{"formula": "Rb2ThPuS4", "sg": "P2/m", "xc": "r2SCAN+rVV10", "(ρλ)_max (worst transport axis) [×10⁻¹⁶ Ω m²]": 764}
{"formula": "Y5SnS5", "sg": "C2/m", "xc": "r2SCAN+rVV10", "(ρλ)_max (worst transport axis) [×10⁻¹⁶ Ω m²]": 48.0}
{"formula": "NiPd6Zn2", "sg": "P42/mnm", "xc": "DFT (r2SCAN)", "(ρλ)_max (worst transport axis) [×10⁻¹⁶ Ω m²]": 19.6, "transport spin polarization [%]": 42}
{"formula": "Pd4Cu2Ga", "sg": "P1", "xc": "DFT (r2SCAN)", "(ρλ)_max (worst transport axis) [×10⁻¹⁶ Ω m²]": 15.7}
{"formula": "La2Pt2Si", "sg": "Immm", "xc": "DFT (r2SCAN)", "(ρλ)_max (worst transport axis) [×10⁻¹⁶ Ω m²]": 31.8}
{"formula": "La2IrZn16", "sg": "R3m", "xc": "DFT (r2SCAN)", "(ρλ)_max (worst transport axis) [×10⁻¹⁶ Ω m²]": 22.5}
{"formula": "LaCu2Al10", "sg": "Fmmm", "xc": "DFT (r2SCAN)", "(ρλ)_max (worst transport axis) [×10⁻¹⁶ Ω m²]": 16.8}
{"formula": "EuIn2P2", "sg": "P63/mmc", "xc": "r2SCAN+rVV10", "(ρλ)_max (worst transport axis) [×10⁻¹⁶ Ω m²]": 842, "transport spin polarization [%]": 100}
{"formula": "SrCaAu3", "sg": "Cmcm", "xc": "DFT (r2SCAN)", "(ρλ)_max (worst transport axis) [×10⁻¹⁶ Ω m²]": 25.7}
{"formula": "U3Hf2ZrN6", "sg": "C2/m", "xc": "DFT (r2SCAN)", "(ρλ)_max (worst transport axis) [×10⁻¹⁶ Ω m²]": 17.4, "transport spin polarization [%]": -7}
{"formula": "Gd2CI", "sg": "P63/mmc", "xc": "DFT (r2SCAN)", "(ρλ)_max (worst transport axis) [×10⁻¹⁶ Ω m²]": 124, "transport spin polarization [%]": 39}
{"formula": "Zn2Ga2Bi", "sg": "I4/mmm", "xc": "DFT (r2SCAN)", "(ρλ)_max (worst transport axis) [×10⁻¹⁶ Ω m²]": 17.0}